{"formula": "AgHgSCl", "sg": "Pmma, orthorhombic", "xc": "DFT (PBEsol)", "atomic volume [Å3/atom]": 24.9}
{"formula": "Ga4N2PAs", "sg": "Cm, monoclinic", "xc": "DFT (PBEsol)", "atomic volume [Å3/atom]": 16.0}
{"formula": "RuCo3", "sg": "P-3m1, trigonal", "xc": "DFT (PBEsol)", "atomic volume [Å3/atom]": 11.3}
{"formula": "SbGaSe2Te", "sg": "Pm, monoclinic", "xc": "rev-vdW-DF2", "atomic volume [Å3/atom]": 28.2}
{"formula": "Ca10N4SeS3", "sg": "P1, triclinic", "xc": "r2SCAN+D4", "atomic volume [Å3/atom]": 20.8}
{"formula": "Mg3ZnCd2Se3Te3", "sg": "Cm, monoclinic", "xc": "MS-B86bl", "atomic volume [Å3/atom]": 30.3}
{"formula": "Zr6RuIn2", "sg": "P-62m, hexagonal", "xc": "hybrid DFT (HSE06)", "atomic volume [Å3/atom]": 21.9}
{"formula": "CoRuCuAl3", "sg": "I4/mmm, tetragonal", "xc": "DFT (r2SCAN)", "atomic volume [Å3/atom]": 12.5}